Calculated properties

Q: What does r²SCANh give for Si substituting for As (site 3 of 5) in In3Al3PAs5 (Pm) (1 in 10) (remark: doubtful)?
A: The theoretical max. energy gap near E_F is 1.031 eV, the total spin moment per cell is 0.000 μB and the largest single-site spin moment (m_max) is 0.000 μB.

Q: What does mBJ give for monoclinic AlVO4 (P2/c, #13)?
A: The theoretical max. energy gap near E_F is 2.213 eV and the theoretical E_LUMO − E_HOMO is 2.213 eV.

Task: estimate the evGW@r²SCAN result for Rb2Cd2OSe2 (C2/m).
Answer: theoretical max. energy gap near E_F 2.667 eV and theoretical E_LUMO − E_HOMO 2.667 eV

Q: What does hybrid DFT (HSE06) give for monoclinic Na4AgCuP2 (C2/m, #12)?
A: The theoretical max. energy gap near E_F is 1.357 eV and the theoretical E_LUMO − E_HOMO is 1.357 eV.